Simulation summary

r²SCAN+rVV10 predicts that an inhibitor layer of 3-hexyne (bound by hexyne + H* → C6H11*) on amorphous Ta2O5 with 4.7 OH/nm² (surface cell area 1.27 nm², 0.8 molecules nm⁻²) (remark: one patch of a glass that a learned potential made; the slab has a lower form; this layer may not form) has a mean length of the C-O bonds to the surface of 1.36 Å, a mean Bader charge of a molecule's largest adsorbed fragment of 0.65 e and a change in the cell's dipole moment from the uninhibited surface (positive if its positive end points outward) of -0.11 e Å.
r²SCAN+rVV10 gives an inhibitor layer of benzaldehyde (bound by benzaldehyde + H* → C7H7O*) on amorphous SiO2 with 4.1 OH/nm² (surface cell area 1.45 nm², 0.7 molecules nm⁻²) (remark: one patch of a glass that a learned potential made; the slab has a lower form; this layer may not form) a mean length of the C-O bonds to the surface of 1.42 Å, a mean Bader charge of a molecule's largest adsorbed fragment of 0.64 e and a change in the cell's dipole moment from the uninhibited surface (positive if its positive end points outward) of 0.05 e Å.